DFT results

## Cs4BeP2 (space group No. 166)
DFT-PBEsol results
bulk modulus B: 16 GPa

## Cs2Ge3Te5 (010) (space group No. 12), d_slab = 4.3 Å
r2SCAN+rVV10 results
calculated direct band gap: 0.759 eV

## Zr2SSeTe2 (space group No. 6), freestanding sheet, 1L
HISS+SOC results
calculated E_g: 0.27 eV

## YPd2Zn4 (space group No. 136), neutral V_Zn, 28-atom supercell, referenced to the pure elements
DFT-PBEsol results
energy of formation: 1.32 eV

## gamma′-TiCo3
DFT-PBEsol results
remark: doubtful
mean density of states in a window of roughly ±0.4 eV centred on E_F: 1.245 states/eV per atom
spin polarization near E_F: -42.69 %
maximum local spin moment: 0.945 μ_B

## In2Ga4P5Sb (space group No. 8), neutral V_Ga (site 2 of 4), 36-atom supercell, referenced to the pure elements
PET-OMat-S (machine-learned potential) results
energy of formation: 3.74 eV

## FePtPd2Ni4 (space group No. 47), Au_Ni (next to 4 Ni, 4 Pd and 4 Pt), 1-in-16 replacement
TM results
mean density of states in a window of roughly ±0.4 eV centred on E_F: 1.021 states/eV per atom
spin polarization near E_F: -49.29 %
total spin moment per cell: 26.33 μ_B
maximum local spin moment: 3.054 μ_B

## antifluorite Li2O, Cd_Li, 6.25% Cd doping
MVS results
total spin moment per cell: 0.969 μ_B
maximum local spin moment: 0.165 μ_B

## PtTeSe3S (space group No. 1)
DFT (LDA) results
remark: doubtful: it includes the strain energy of another functional's geometry
PtTeSe4–PtTeS4 mixing energy (C2/m endmembers as reference): 1.307 meV per atom

## MgTlO6I (space group No. 149), neutral Tl_i, 27-atom supercell, referenced to the pure elements
MACE-MPA-0+D3(BJ) (machine-learned potential) results
energy of formation: 1.87 eV

## InAlAsSb (100) (space group No. 59), d_slab = 12.5 Å
DFT-r2SCAN results
remark: doubtful
mean density of states in a window of roughly ±0.2 eV centred on E_F: 0.296 states/eV per atom

## Ba8Sr6Ir (space group R-3), neutral Sr vacancy, 30-atom cell, from the pure elements
DFT-PBEsol results
energy of formation: 0.97 eV